At the MACE-MPA-0 (machine-learned potential) level, the Ir-Ni compound Ir2Ni in No. 164 (uniaxial strain ε = +1% along [11-20]) shows a lowest zone-center optical phonon frequency (negative if imaginary) of 88.48 cm⁻¹. At the MACE-MPA-0 (machine-learned potential) level, the Ru-Zn compound Ru3Zn in No. 187 shows a lowest zone-center optical phonon frequency (negative if imaginary) of 103.6 cm⁻¹.